The recoil ejection of Cu from the surface of initially bare Cu(111), then modified (added Cl: 9.1 per nm²) (kick along the outward normal to the Cu atom, which has 9 Cu-Cu and 3 Cu-Cl bonds to the surface and lies 1.60 Å below the highest atom, 0.66 nm² cell at 0 K, one trajectory after a recoil of 7.485 eV) was studied in r2SCAN molecular dynamics, where its outward normal displacement of Cu at t = 87.12 fs equals 3.54 Å, its outward normal displacement of Cu at t = 105.53 fs equals 4.08 Å, its outward normal displacement of Cu at t = 123.95 fs equals 4.52 Å, its outward normal displacement of Cu at t = 150.29 fs equals 5.03 Å and its outward normal displacement of Cu at t = 181.55 fs equals 5.52 Å.